First-principles data

crystal, symmetry, case, functional, remark, ionization energy [eV], measured
Cu2HgSiS2Se2, Fmm2, "(110) surface, d_slab = 13.9 Å", hybrid DFT (HSE06), -, 6.06, -
rubidium hydrosulfide (RbHS), Cmcm, "(100) surface, d_slab = 4.9 Å", DFT-PBEsol, -, 4.51, -
TeSe2, R-3m, "2D sheet, 2-layer-thick film", r2SCAN+D3(BJ), -, 5.67, -
InGa2AlO6, C2/c, "(110) surface, d_slab = 13.0 Å", PBEsol+D3, -, 6.72, -
YSc2N3, P21/m, "(100) surface, d_slab = 11.3 Å", hybrid DFT (HSE06), -, 3.40, -
brookite titanium dioxide, Pbca, "(010) surface, d_slab = 4.6 Å", DFT (r2SCAN), -, 8.44, TiO2 (phase not stated): ionisation energy 7.3 eV
Cs2LaAgI6, -, "(10-10) slab, roughly 7 Å in thickness, outermost I sites occupied by Cl", DFT-PBEsol, -, 5.11, -
SrNiF4, -, "(010) slab, approximately 7 Å thick, indexed in the unit cell of the ordered structure", vdW-DF-cx, not the ground state, 5.62, -
Al2BAs3, -, "(010) film, about 11 Å thick (on the ordered crystal's own axes), with P for the outermost As", HSE12s, -, 5.12, -
CaMgS2, Cmcm, "(001) surface, 8.2 Å film", DFT (r2SCAN), -, 5.35, -
Pb2CdS3, Immm, "(001) surface, 18.2 Å film", DFT (LDA), -, 4.50, -
Cd2HgO3, R-3m, "(10-10) surface, d_slab = 5.9 Å", r2SCAN+D4, -, 5.16, -
Rb2TeAt6, I4/m, "(101) surface, d_slab = 13.5 Å", DFT-PBEsol, -, 5.38, -
ScBi4SbTe9, Cm, "sheet, 2 layers", rVV10, doubtful, 5.51, -
FeSO4, Pmn21, "(100) surface, 8.9 Å film", DFT-PBEsol, not the ground state, 5.09, -
Ba4P2O, Cmce, "(110) surface, d_slab = 6.5 Å", DFT (r2SCAN), -, 2.52, -